Calculated properties

| Compound | Symmetry | Method | Remark | Result | experiment |
|---|---|---|---|---|---|
| thortveitite-type Cd$_{2}$As$_{2}$O$_{7}$ | C2/m, monoclinic | HSE06 hybrid DFT | - | calculated min. direct gap 4.23 eV | - |
| jadeite (NaAlSi$_{2}$O$_{6}$) | C2/c, monoclinic | HSE06 hybrid DFT | - | calculated min. direct gap 7.50 eV | - |
| monazite-type NdAsO$_{4}$ | - | HSE06 hybrid DFT | 4f levels left out | calculated min. direct gap 6.29 eV; calculated band gap including spin-orbit coupling 6.22 eV | - |
| Ba3 La4 O9 | Cc, monoclinic | HSE06 hybrid DFT | - | calculated min. direct gap 5.15 eV; calculated band gap including spin-orbit coupling 5.12 eV; ρ$_{calc}$ 6.54 g/cm^3; decomposition energy ΔE$_{d}$ (compound minus competing phases) 50 meV atom⁻¹ | - |
| Ca1 Sb4 Te7 | P-3m1, trigonal | HSE06 hybrid DFT | - | calculated min. direct gap 0.61 eV; calculated band gap including spin-orbit coupling 0.16 eV | - |
| Magnéli phase V$_{5}$O$_{9}$ | - | HSE06 hybrid DFT | - | calculated min. direct gap 1.58 eV; ρ$_{calc}$ 4.67 g/cm^3; decomposition energy ΔE$_{d}$ (compound minus competing phases) 15 meV atom⁻¹ | band gap = 0.2 eV |
| Ga1 La1 Se2 | Pm, monoclinic | HSE06 hybrid DFT | - | calculated min. direct gap 1.72 eV; calculated band gap including spin-orbit coupling 0.94 eV | - |
| BiIrS | P213 | HSE06 hybrid DFT | - | calculated min. direct gap 1.76 eV | - |